{"compound": "IrAl", "space_group": "Pm-3m", "system": "Cr migration by the vacancy mechanism, on Ir's site, paired with a vacancy of Ir", "method": "PBEsol on r2SCAN geometries", "remark": "not checked against measurements", "solute–vacancy binding energy (positive = attractive) [eV]": -0.29}
{"compound": "β-Si3N4(0001) with 6.0 NH2 and 6.0 NH per nm²", "system": "band of the rock of CH3 bonded to C (the higher in wavenumber of 2 such; 2 modes per cell) at the reacting site after the step Ru(dmbd)(CO)3 → Ru(dmbd)(CO)2* + CO (dmbd = 2,3-dimethylbutadiene), 1.5 nm² cell", "method": "r2SCAN+rVV10", "remark": "not checked against measurements; the product may have lower forms", "IIR per cell (E ⊥ surface) [km/mol]": 4.2}
{"compound": "clean Cu2O(111)", "system": "surface Cu atom (bonded to O, and to F of the adsorbate; 0.7 Å below the adsorbate-free surface's top heavy atom) beside reacted HF (split into F (on Cu) and H (on O)), coverage 0.81 per nm²", "method": "PBEsol ΔSCF on r2SCAN+rVV10 geometries", "remark": "its lab check passed, but had no case like this; another termination may be more stable; the surface is metastable, as it has a lower form; includes a rearrangement of the slab; its calibration, in a metal, may not carry over; other products may be lower; less sure for a transition metal in a compound", "Cu 2p3/2 binding energy (referenced to the vacuum level of the adsorbate-free surface, calibrated to one measured line) [eV]": 937.37}
{"compound": "CH3CH(CH3)N* → CH3C(CH3)N* + H* on the Al-terminated Ni2Al3(10-11) surface", "method": "rev-vdW-DF2", "remark": "this method missed its lab check", "ETS − EIS, with the adsorbed reactant as initial state [eV]": 0.64}